DFT results

## aqueous oxidation of the Si-Si bond of SiH2-Si on an edge of a ten-atom cage cut from silicon and capped with H, as on a (100) face (a cluster model of silicon) by peracetic acid, one-step oxidation, [etchant] = 1 M, 3 extra explicit H2O
B3LYP-D4/C-PCM results
remark: this method missed its lab check
Gibbs energy rise at 25 °C (between the two points that set ωB97M-V's barrier): 113.2 kJ/mol

## the reaction Al(CH3CH(CH2)CH3)Br2* → Al(CH3CH(CH2)CH3)Br* + Br* on Al-terminated γ-TiAl(110)
RPBE//rev-vdW-DF2 results
activation barrier from the adsorbed reactant: 0.09 eV
energy of the transition state relative to the gas-phase reactant: -0.73 eV

## a-SiO2 with 4.1 surface OH sites per nm², band of the O-H stretch of hydrogen-bonded OH bonded to Si (the 3rd highest in wavenumber of 3 such; one mode per cell) at the reacting site before the step O-H* + SiMe3Cl → O-SiMe3* + HCl, in-plane cell area of 1.5 nm²
rev-vdW-DF2 results
remark: such values missed their lab check in r2SCAN+rVV10; one small patch, and a learned potential made the glass
harmonic wavenumber: 3372 cm-1

## tetragonal YRe4Si2 in P4_2/mnm, r2SCAN-relaxed structure
r2SCAN + Boltzmann transport with a constant mean free path results
remark: not checked against measurements
transverse orbital magnetoresistance Δρ/ρ (averaged over three axes, with field times mean free path at 100 T nm): 1.3 %
transverse orbital magnetoresistance Δρ/ρ (averaged over three axes, with field times mean free path at 1000 T nm): 43 %
longitudinal orbital magnetoresistance Δρ/ρ (averaged over three axes, with field times mean free path at 100 T nm): 0.67 %
longitudinal orbital magnetoresistance Δρ/ρ (averaged over three axes, with field times mean free path at 1000 T nm): 18 %

## Hf in place of one Ru atom in the top plane of the Ru(10-10) surface
rev-vdW-DF2 results
remark: this method missed its lab check on pure metals
substitution energy (Hf taken from solid Hf, Ru returned to solid Ru): -1.80 eV
segregation energy (from the like site 4.6 Å deep, negative if this site is favored): -1.08 eV

## first-formed intermediate of the etch step in which aqueous HF2⁻ breaks the Si-N linkage of the silicon nitride model compound Si(NH2)2(OH)-NH2, 3 further explicit waters, etchant at 1 mol/L, associative path; at this point: adduct
B3LYP-D4/C-PCM results
Si-N distance (bond to the leaving group): 1.748 Å
Si-F distance (new bond): 1.724 Å
angle between the new bond and the bond to the leaving group: 92 degrees

## porous carbon-doped oxide (SiCOH) with a methyl-to-silicon ratio of 2:3 (Si27C18O45H54 supercell), reaction Si-O + HCl → Si-Cl + H-O of one molecule with one Si-O bond, at the TS geometry for scission of a representative 1.62 Å bond in a 141° Si–O–Si linkage, attacked Si attached to 3 O and 1 C, leaving-group O to 2 Si
r2SCAN+rVV10 results
remark: the glass is a bond-switching model
Bader charge of the attacked Si: 3.05 e
Bader charge of the leaving O: -1.54 e
Bader charge of the molecule's Cl: -0.74 e
Bader charge of the transferred H: 0.67 e

## diamond cubic Si in Fd-3m, interstitial C, charge -1, spin 1/2, about Cs symmetry, nucleus: Si with 4 Si at 2.32 to 2.36 Å, 3.68 Å from the atom with the most spin, mean of 2 alike
r2SCAN on HSE06 geometries results
remark: the isotropic part lacks core polarization
isotropic ²⁹Si hyperfine coupling a: -22.0 MHz
axial ²⁹Si hyperfine coupling b (A∥ = a + 2b): -2.65 MHz

## wurtzite Al0.75Sc0.25N with In on 8.33% of the cation sites, stress-free, one quasi-random Al32Sc12In4N48 cell, uniform polarization reversal through the layered hexagonal structure
DFT (PBEsol) results
remark: the same calculation in r2SCAN+rVV10 missed its lab check; real films switch at far lower fields
intrinsic coercive field from the path's steepest slope (forward): 15.8 MV/cm
intrinsic coercive field from the path's steepest slope (backward): 15.3 MV/cm

## unpassivated (010)-oriented NiSi (Pnma axes, with b the smallest lattice constant), reaction [C4H9S]* + HfCl4 → Cl* + [C4H9S]HfCl3 at a full inhibitor layer of butanethiol (bound by BuSH → C4H9S* + H*; 4.4 per nm²), less one molecule per cell,, 1.13 nm² slab cell, gas phase at 10 Pa
transition-state theory on r2SCAN+rVV10 results
remark: not checked against measurements; from a constrained structure, not a true saddle; the reference layer relaxed to a lower form; the slab has a lower form; with estimated vibrations
Arrhenius activation energy of the reaction from the adsorbed state (250 °C): 0.53 eV
log10 of the prefactor of the reaction from the adsorbed state in s⁻¹ (250 °C): 13.1
log10 of the rate constant of the reaction from the adsorbed state in s⁻¹ (250 °C): 8.0
log10 of the reaction probability per collision (250 °C): -6.0

## hydroxylated monoclinic ZrO2(-111) facet bearing 4.5 bridging OH groups per square nanometer, reaction [C5H13O2Si]* + Ru(EtCp)2 → EtCp* + [C5H13O2Si]Ru(EtCp)* (Ru(EtCp)2 = bis(ethylcyclopentadienyl)ruthenium) at a full inhibitor layer of trimethoxy(propyl)silane (bound by Si(nPr)(OMe)3 + H* → SiC5H13O2* + CH4O; 2.3 per nm²), 1.33 nm² slab cell, gas phase at 10 Pa
transition-state theory on rev-vdW-DF2//r2SCAN+rVV10 results
remark: not checked against measurements; from a constrained structure, not a true saddle; with estimated vibrations
log10 of the rate constant of the reaction from the adsorbed state in s⁻¹ (250 °C): -39.1

## isolated slab with 8 metal-atom layers built from bulk ferroelectric Pca21 HfO2 in the (101) orientation, c as the polar axis, biaxial strain of -1.5%, OH⁻/H⁺ adsorbed on the positive/negative polar surfaces, 1 each per 35 Å²
one-shot HSE06 on r2SCAN+rVV10 orbitals and geometries results
remark: not checked against measurements
surface energy (mean of both faces, relative to the equally strained crystal and free H2O at 0 K): 1.20 J/m²
energy relative to the bulk monoclinic (P21/c) phase without strain and free H2O at 0 K: 425.1 meV per cation
energy of the equally strained crystal that it was cut from relative to the bulk monoclinic (P21/c) phase without strain: 94.5 meV per cation

## hexafluoroacetylacetone (enol) adsorbed on 4H-SiC(0001), with one OH on each top Si atom, coverage 1.02 per nm², intact
r2SCAN+rVV10 results
remark: not checked against measurements; an idealized termination
adsorption energy (negative if bound): -0.71 eV

## amorphous InGaZnO4 (cooled at 3 K/ps), O atom (bonded to 1 Ga and 2 Zn at 1.80 to 1.91 Å), defect-free, quenched sample 2
r2SCAN with semicore states results
remark: such values missed their lab check; a learned potential made the glass
quadrupole coupling C_Q of ¹⁷O: 5.69 MHz

## HF-mediated Si–O bond hydrolysis in SiF3–OSiH3 (SiO2 cluster model) in water, 1 M etchant, 3 more waters treated explicitly, associative channel
PBE0-D3(BJ)/SMD//B3LYP-D4 results
remark: this method missed its lab check
Gibbs energy of the fourth transition state relative to the separated reactants (Si-O breaks, 25 °C): 45.7 kJ/mol
Gibbs energy of the product complex relative to the separated reactants (25 °C): 26.8 kJ/mol

## gaseous MoH2CpI
ωB97X-D3(BJ) results
dipole moment: 3.60 D

## gas-phase reaction Sc(MeCp)3 + HF → Sc(MeCp)2F + MeCpH
PBE0-D3(BJ) results
remark: not checked against measurements
reaction enthalpy at 298 K: -103.2 kJ/mol
reaction entropy at 298 K and 1 bar: 59 J/(mol K)

## isolated Ga atom dissolved interstitially in a-C:H (H atomic fraction 36%), midgap Fermi level
r2SCAN meta-GGA results
remark: not checked against measurements; the glass is a bond-switching model; no lower charge was tried; charge or spin leaves the guest in some cells
most stable charge state: 0.00 e

## Al(CH3)2Cl* + ScCl3* → Al(CH3)2Cl2* + ScCl2* on Al3Sc(111) (Al/Sc termination)
rev-vdW-DF2 results
remark: this method missed its lab check; only an estimate, as no saddle converged
activation barrier from the separately adsorbed reactants: 1.11 eV

## elementary step *WI → *W + *I on the Si-terminated tetragonal WSi2(112) surface
harmonic transition-state theory on optB88-vdW//rev-vdW-DF2 results
remark: the same calculation in rev-vdW-DF2 missed its lab check on barriers
log10 of the forward rate constant in s⁻¹ (200 °C): -3.8
log10 of the forward rate constant in s⁻¹ (300 °C): -1.0
log10 of the forward rate constant in s⁻¹ (400 °C): 1.0
log10 of the backward rate constant in s⁻¹ (300 °C, per site at unit coverages): 7.7

## clean W(110) surface, reaction [C4H10O3P]H* + Hf(MeCp)2Me(OMe) → [C4H10O3P]Hf(MeCp)2(OMe)* + CH4 (Hf(MeCp)2Me(OMe) = methoxo(methyl)bis(methylcyclopentadienyl)hafnium) at a full inhibitor layer of butylphosphonic acid (bound by BuPO3H2 → PC4H10O3* + ½ H2; 5.4 per nm²), less one molecule per cell,, A = 1.48 nm² per cell
optB88-vdW//r2SCAN+rVV10 results
remark: not checked against measurements; a spectator ligand has slipped on or left its metal; the reference layer relaxed to a lower form
reaction energy (from the separated reactants to the adsorbed products): 0.15 eV
reaction energy (from the separated reactants to the separated products): 0.08 eV

## cubic NbO in Pm-3m, r2SCAN-relaxed structure
DFT (PBEsol) results
ballistic conductance per area (across the (001) plane): 0.745 ×10¹⁵ S/m²
ballistic conductance per area (across the (110) plane): 0.724 ×10¹⁵ S/m²
ballistic conductance per area (across the (111) plane): 0.709 ×10¹⁵ S/m²

## clean Cu(111) surface, C atom (in C2H6N; bonded to 3 H and N; one of 2 alike) of the adsorbed product of the step SiMe3* → SiMe2* + Me* (earlier: SiMe3(NMe2) dissociates at its bond to NMe2), adsorbed at an areal density of 1.14/nm²
r2SCAN ΔSCF on r2SCAN+rVV10 geometries results
remark: its lab check passed, but had no case like this; the product may have lower forms
core-level C 1s binding energy (from the Fermi level, calibrated to one measured line): 285.06 eV

## zinc-blende GeSi in F-43m, gallium incorporated on the germanium sublattice (Ga(Ge))
HSE06 hybrid DFT results
remark: may be too deep; not checked against measurements
transition level above valence band (0/-1): 0.12 eV
transition level below conduction band (0/-1): 0.97 eV